Simulation summary

[PET-OMAD-S (machine-learned potential)] CuSiAsS (R3m, rhombohedral): softest optical mode frequency at q = 0 (negative if unstable) = 66.01 1/cm
[HSE] Sc₂Ag₃Ga₂ (C2/m, monoclinic), Zn atom occupying a Ga lattice site, 1 of 8 replaced: substitutional energy = 0.40 eV
[PBEsol+DMFT] ZrVN₂ (P3m1, trigonal) (remark: doubtful: the run may have ended in a false, metastable or unconverged electronic or spin state): max. long-lived d moment (PM state) = 1.859 μ_B, largest equal-time local magnetic moment of any d shell = 2.389 μ_B
[GGA-PBEsol] B2 BeCu: mean density of states in a window of roughly ±0.2 eV centred on E_F = 0.244 states/eV per atom, average v_F = 11.18 10⁵ m/s
[HSE] TaNiSi (F-43m, cubic): mean density of states in a window of roughly ±0.4 eV centred on E_F = 0.467 states/eV per atom
[GGA-PBEsol] TmH₃ (P6₃/mmc, hexagonal), Ti atom occupying a Tm lattice site, 1 of 6 replaced: mean density of states in a window of roughly ±0.4 eV centred on E_F = 1.216 states/eV per atom, spin polarization around the Fermi energy = -94.88 %, net spin magnetisation per cell = 7.984 μ_B, maximum site-projected spin moment = 1.578 μ_B
[HSE] Sc₂IrCo(110) slab (Fm-3m, cubic), 11.1 Å thick film: mean density of states in a window of roughly ±0.2 eV centred on E_F = 0.365 states/eV per atom, spin polarization around the Fermi energy = 7.22 %, maximum site-projected spin moment = 1.732 μ_B
[rev-vdW-DF2] InSbO₃ (R-3, rhombohedral), 2D sheet, 2 layers thick: cleaving energy = 0.21 J m⁻²
[MACE-MPA-0 (machine-learned potential)] HfZr2S3Se3 (Cm) (remark: doubtful: it includes the strain energy of another functional's geometry): enthalpy of formation = -1.44 eV atom⁻¹
[vdW-DF3-opt1] ordered Ta₀.₅Nb₀.₅N (P-3m1, trigonal), neutral Nb vacancy, 36-atom simulation cell, with respect to the elemental phases (remark: doubtful: it includes the strain energy of another functional's geometry): formation energy = 3.19 eV
[PBEsol+DMFT] K3Ta2FeO9 (P-3m1), neutral K vacancy (site 2 of 2), 30-atom cell: max. long-lived d moment (PM state) = 2.778 μ_B, largest equal-time local magnetic moment of any d shell = 3.062 μ_B
[HISS] Sr₂Pd₄CuSi₃ (P-4m2, tetragonal), neutral Sr vacancy, 30-atom simulation cell: mean density of states in a window of roughly ±0.4 eV centred on E_F = 0.387 states/eV per atom
[DFT-LDA] MgS₂(11-20) slab (R-3m, rhombohedral), 5.9 Å thick film (remark: doubtful: it includes the strain energy of another functional's geometry): γ_surf = 0.82 J m⁻²
[GGA-PBEsol] AgAl₆ (I4/mmm, tetragonal): atomic volume = 16.2 Å3/atom
[optB86b-vdW] MgIrCoAl (F-43m, cubic), Rh atom occupying a Co lattice site, 1 of 8 replaced: mean density of states in a window of roughly ±0.4 eV centred on E_F = 0.693 states/eV per atom
[r²SCAN] Au₇CuAl₂(100) slab (I4/mmm, tetragonal), 6.2 Å thick film: average nearest-neighbour interatomic distance = 2.598 Å, geometric slab thickness excluding atomic radii = 4.316 Å, minimum atomic pair distance r_min = 2.532 Å